Computed values

[r2SCAN] Y2Ru2Rh3B4 [Fmmm]: atomic volume = 13.6 A^3/atom
[DD-RSH-CAM with spin-orbit coupling] BiBO3 [P21/c]: theoretical excess of the smallest direct bandgap over the fundamental bandgap at the DD-RSH-CAM level = 0.04 eV
[r2SCAN] (1 1 1)-oriented BaNiGa2 surface [Cmcm], nonmagnetic calculation: E_surf = 0.84 J/m2
[HSE06+D3] defect chalcopyrite CdAl2Te4: atomic volume = 30.7 A^3/atom
[r2SCAN] H|Ge1Si1Ge3|H at +0.35% strain with 15×10¹² electrons per cm²: Stark shift of Eg = -127 meV
[r2SCAN] LaIrP [I41md]: atomic volume = 20.6 A^3/atom
[r2SCAN] RbBF4 [Pnma]: net magnetization = 0.00 μ_B/atom
[r2SCAN] Ba2AuScO6 [Fm-3m]: theoretical electronic band gap = 1.73 eV
[RPBE] (3 1 1)-oriented ThAl2 surface [Fd-3m] (remark: on (311), nearest to Al and Th): final-state energy EFS for CH4 dissociation (adjacent fragments, RPBE) = 0.19 eV
[PBEsol] Rh on 1-plane MgS on InP(110): log₁₀(midgap DOS) = 13.75 per eV and cm², ideal work of adhesion = 1.26 J/m2, pinning factor S = 0.49
[a fit to the RPA's screening (on r²SCAN's bands)] PbO2 [P-3m1]: screening wave vector = 1.33 Å⁻¹
[r2SCAN] Ba2PdBi [Fm-3m]: net magnetization = 0.00 μ_B/atom